First-principles data

| formula | symmetry | method | result |
|---|---|---|---|
| rhombohedral ThOHF | R-3m, #166 | rVV10 | formation enthalpy -2.88 eV/atom |
| cubic PtBiS | P2<sub>1</sub>3, #198 | DFT-PBEsol | DOS near E<sub>F</sub> (about ±0.4 eV) 0.445 states/eV per atom; VRH shear modulus G 37.07 GPa; E<sub>VRH</sub> 100.2 GPa; elastic stiffness constant C<sub>11</sub> 173.7 GPa; elastic stiffness constant C<sub>12</sub> 82.28 GPa; elastic stiffness constant C<sub>44</sub> 32.21 GPa |